barium palladium phosphide Ba4PdP2 (I-42d, tetragonal); OFR2; calculated largest spacing between adjacent energy levels near the Fermi level: 0.710 eV; calculated E_gap (HOMO-LUMO): 0.710 eV
strontium hafnium oxide SrHfO3 (R-3c, rhombohedral); r2SCANh; calculated largest spacing between adjacent energy levels near the Fermi level: 5.540 eV; calculated E_gap (HOMO-LUMO): 5.540 eV [observed: SrHfO3 (cubic perovskite, Pm-3m): band gap = 6.1 eV]